Computed values

1. MgZn3Pt6Si2 (space group R3m): PET-OMAD-S (machine-learned potential) average volume per atom 15.4 Å³/atom
2. Ca2Co2SiN (space group Immm): PBEsol average volume per atom 16.2 Å³/atom
3. Cs1 K1 S1 Sr2 Te2 (space group Cm): r²SCAN average volume per atom 40.5 Å³/atom
4. ordered Ta$_{0.5}$Nb$_{1.5}$SnO$_6$ (space group P1): r²SCAN average volume per atom 13.0 Å³/atom